Computed values

MS-PBEl run on CaLa2Zn intermetallic (P4/mmm), (100)-plane biaxial strain: +0.8% finished: density of electronic states g(E) within roughly 0.2 eV on either side of the Fermi level = 1.074 states/eV per atom, mean carrier speed at the Fermi energy = 2.482 10⁵ m/s, E_strain = 0.473 meV atom⁻¹, average in-plane stress (tensile positive) = 0.365 GPa
DFT-r2SCAN run on Mg4PtPdGe2 (P-6m2) finished: density of electronic states g(E) within roughly 0.2 eV on either side of the Fermi level = 0.215 states/eV per atom
DFT (LDA) run on Hf2CuAl (Pmmm) finished: density of electronic states g(E) within roughly 0.2 eV on either side of the Fermi level = 0.781 states/eV per atom, mean carrier speed at the Fermi energy = 3.893 10⁵ m/s
DFT-r2SCAN run on strontium aluminum silicide SrAlSi (Cmcm), using the CaAlSi cell parameters finished: density of electronic states g(E) within roughly 0.2 eV on either side of the Fermi level = 0.477 states/eV per atom, unscreened plasma energy averaged over polarisation directions = 4.392 eV, ρ_0λ averaged over transport directions = 15.88 10⁻¹⁶ Ω m²
HISS run on Ta6RuCo intermetallic (Pm-3) finished: density of electronic states g(E) within roughly 0.2 eV on either side of the Fermi level = 0.400 states/eV per atom
DFT-PBEsol run on Ti3MoRh2 intermetallic (P4/mmm), using the Ti3MoCu2 cell parameters finished: density of electronic states g(E) within roughly 0.2 eV on either side of the Fermi level = 0.698 states/eV per atom, unscreened plasma energy averaged over polarisation directions = 4.343 eV, basal-plane Drude plasma energy ħω_p = 4.620 eV, free-carrier plasma energy in the c direction = 3.728 eV, ρ_0λ averaged over transport directions = 11.11 10⁻¹⁶ Ω m², basal-plane ρλ = 9.409 10⁻¹⁶ Ω m²
optB88-vdW run on LaAu3Cu2 intermetallic (P6/mmm) finished: density of electronic states g(E) within roughly 0.2 eV on either side of the Fermi level = 0.687 states/eV per atom
BEEF-vdW run on Pt5Au intermetallic (P4/mmm) finished: density of electronic states g(E) within roughly 0.2 eV on either side of the Fermi level = 1.554 states/eV per atom
DFT-PBEsol run on ScCu2 (P6/mmm), on the lattice of ScZn2 finished: density of electronic states g(E) within roughly 0.2 eV on either side of the Fermi level = 0.756 states/eV per atom, mean carrier speed at the Fermi energy = 4.398 10⁵ m/s, unscreened plasma energy averaged over polarisation directions = 5.304 eV, basal-plane Drude plasma energy ħω_p = 5.822 eV, free-carrier plasma energy in the c direction = 4.076 eV, ρ_0λ averaged over transport directions = 9.332 10⁻¹⁶ Ω m²
DFT-PBEsol run on hafnium vanadium carbide HfV2C2 (R-3m) finished: density of electronic states g(E) within roughly 0.2 eV on either side of the Fermi level = 0.425 states/eV per atom, isotropic shear modulus μ (Hill approximation) = 117.8 GPa, VRH Young's modulus = 300.8 GPa, elastic stiffness coefficient c11 = 423.4 GPa, elastic stiffness coefficient c12 = 112.1 GPa, elastic stiffness coefficient c13 = 132.1 GPa
DFT-HSE06 run on cobalt nickel silicide CoNiSi2 (P4mm) finished: density of electronic states g(E) within roughly 0.2 eV on either side of the Fermi level = 0.263 states/eV per atom, mean carrier speed at the Fermi energy = 5.914 10⁵ m/s
DFT-r2SCAN run on NbRuRhCu intermetallic (Pmmm) finished: density of electronic states g(E) within roughly 0.2 eV on either side of the Fermi level = 0.893 states/eV per atom, mean carrier speed at the Fermi energy = 2.861 10⁵ m/s, unscreened plasma energy averaged over polarisation directions = 4.486 eV, ρ_0λ averaged over transport directions = 9.417 10⁻¹⁶ Ω m²
DFT (LDA) run on zirconium copper germanide ZrCuGe (P6_3/mmc) finished: density of electronic states g(E) within roughly 0.2 eV on either side of the Fermi level = 0.376 states/eV per atom
AM05 run on Sc2ZrN3 (Immm), -1% uniaxial strain along [010] finished: density of electronic states g(E) within roughly 0.2 eV on either side of the Fermi level = 0.188 states/eV per atom
DFT-HSE06 run on Mn2Ge (P63/mmc), +0.5% biaxial strain in the (0001) plane finished: density of electronic states g(E) within roughly 0.2 eV on either side of the Fermi level = 0.611 states/eV per atom, spin polarisation near the Fermi level = -51.24 %, maximum spin magnetic moment on a single atom = 4.268 Bohr magnetons
DFT-PBEsol run on BaPdZn2 (R3m) finished: density of electronic states g(E) within roughly 0.2 eV on either side of the Fermi level = 0.581 states/eV per atom, mean carrier speed at the Fermi energy = 5.212 10⁵ m/s, isotropic shear modulus μ (Hill approximation) = 18.52 GPa, VRH Young's modulus = 49.64 GPa, elastic stiffness coefficient c11 = 107.4 GPa, elastic stiffness coefficient c12 = 56.76 GPa
DFT-PBEsol run on SrPtZn intermetallic (P-6m2) finished: density of electronic states g(E) within roughly 0.2 eV on either side of the Fermi level = 0.383 states/eV per atom, isotropic shear modulus μ (Hill approximation) = 24.25 GPa, VRH Young's modulus = 64.80 GPa, elastic stiffness coefficient c11 = 124.4 GPa, elastic stiffness coefficient c12 = 84.00 GPa, elastic stiffness coefficient c13 = 40.99 GPa
HLE17 run on Ta2Ti2Ir3Rh intermetallic (Fmmm) finished: density of electronic states g(E) within roughly 0.2 eV on either side of the Fermi level = 1.131 states/eV per atom
DFT (LDA) run on ordered In1.5Ga0.5Te3 (R3) finished: density of electronic states g(E) within roughly 0.2 eV on either side of the Fermi level = 0.186 states/eV per atom
DFT-HSE06 run on TiNbZn2 intermetallic (P4/mmm) finished: density of electronic states g(E) within roughly 0.2 eV on either side of the Fermi level = 0.479 states/eV per atom, mean carrier speed at the Fermi energy = 5.110 10⁵ m/s, isotropic shear modulus μ (Hill approximation) = 69.82 GPa, VRH Young's modulus = 178.6 GPa, elastic stiffness coefficient c11 = 203.1 GPa, elastic stiffness coefficient c12 = 101.6 GPa
r2SCAN+rVV10 run on L12 FeNi3, ε_[110] = -3%, uniaxial finished: density of electronic states g(E) within roughly 0.2 eV on either side of the Fermi level = 0.579 states/eV per atom, mean carrier speed at the Fermi energy = 3.898 10⁵ m/s, spin polarisation near the Fermi level = -55.28 %, maximum spin magnetic moment on a single atom = 3.180 Bohr magnetons, E_strain = 10.47 meV atom⁻¹, uniaxial tensile stress (negative in compression) = -10.76 GPa [observed: unstrained FeNi3 (Cu3Au type (L1_2), Pm-3m): ordered moment 2.97 μB (for Fe, 298 K, neutron diffraction and magnetization)]
DFT (LDA) run on NbRu7 intermetallic (Fmm2) finished: density of electronic states g(E) within roughly 0.2 eV on either side of the Fermi level = 0.874 states/eV per atom
BEEF-vdW run on titanium silicide Ti3Si2 (P4/mbm) finished: density of electronic states g(E) within roughly 0.2 eV on either side of the Fermi level = 0.877 states/eV per atom
DFT (LDA) run on ScNbMn2 intermetallic (P4/mmm) finished: density of electronic states g(E) within roughly 0.2 eV on either side of the Fermi level = 1.295 states/eV per atom, mean carrier speed at the Fermi energy = 2.085 10⁵ m/s, spin polarisation near the Fermi level = -54.69 %, maximum spin magnetic moment on a single atom = 1.293 Bohr magnetons
DFT-r2SCAN run on ScRhNiIn intermetallic (F-43m) finished: density of electronic states g(E) within roughly 0.2 eV on either side of the Fermi level = 0.745 states/eV per atom, mean carrier speed at the Fermi energy = 4.170 10⁵ m/s, unscreened plasma energy averaged over polarisation directions = 5.337 eV, ρ_0λ averaged over transport directions = 8.810 10⁻¹⁶ Ω m²
r2SCAN+SOC run on AsCu2LaSi (I4mm) finished: density of electronic states g(E) within roughly 0.2 eV on either side of the Fermi level = 0.260 states/eV per atom
HISS run on manganese gallium germanide MnGaGe (P4/nmm), (100)-plane biaxial strain: -3.6% finished: density of electronic states g(E) within roughly 0.2 eV on either side of the Fermi level = 0.212 states/eV per atom, spin polarisation near the Fermi level = -1.95 %, maximum spin magnetic moment on a single atom = 4.059 Bohr magnetons [observed: unstrained MnGaGe (Cu2Sb type, P4/nmm): ordered moment 1.66 μB (for Mn, M(I) site)]
r2SCAN+SOC run on TaW5Mo2 intermetallic (I4/mmm) finished: density of electronic states g(E) within roughly 0.2 eV on either side of the Fermi level = 0.406 states/eV per atom
DFT-PBEsol run on VAl intermetallic (Cmmm) finished: density of electronic states g(E) within roughly 0.2 eV on either side of the Fermi level = 0.625 states/eV per atom, mean carrier speed at the Fermi energy = 3.674 10⁵ m/s, isotropic shear modulus μ (Hill approximation) = 84.98 GPa, VRH Young's modulus = 215.3 GPa, Hill-averaged Poisson ratio = 0.267, longitudinal sound velocity v_l (polycrystalline) = 7.565 km s⁻¹
DFT-HSE06 run on YRuP (P-62m) finished: density of electronic states g(E) within roughly 0.2 eV on either side of the Fermi level = 0.223 states/eV per atom
DFT-PBEsol run on HfPdAuGa intermetallic (F-43m) finished: density of electronic states g(E) within roughly 0.2 eV on either side of the Fermi level = 0.407 states/eV per atom, mean carrier speed at the Fermi energy = 6.445 10⁵ m/s, elastic stiffness coefficient c11 = 157.2 GPa, elastic stiffness coefficient c12 = 166.7 GPa, elastic stiffness coefficient c44 = 28.50 GPa, unscreened plasma energy averaged over polarisation directions = 5.324 eV
vdW-DF3-opt2 run on ordered Ta0.5Nb1.5Se (P4mm), under biaxial strain of +3% in the (001) plane, other dimensions fixed finished: density of electronic states g(E) within roughly 0.2 eV on either side of the Fermi level = 0.579 states/eV per atom, E_strain = 34.57 meV atom⁻¹, average in-plane stress (tensile positive) = 9.437 GPa